Simulation summary

Crystal; Space group; Case; Functional; Formation energy [eV]
Ga6PAs5; C2; neutral As vacancy (site 3 of 3), 36-atom cell, from the pure elements; PET-OMAD-S (machine-learned potential); 2.92
Sr2Rh4Ga3Sn; P-4m2; neutral Sn-on-Ga antisite (4-fold site), 30-atom cell, from the pure elements; GGA-PBEsol; 0.06